Computed values

Compound & Case & Method & Work function Φ [eV] \\
\hline
NbN (niobium nitride) & slab cut parallel to the (11-20) plane, about 9 Å thick, with In for the outermost Nb & PBE & 3.85 \\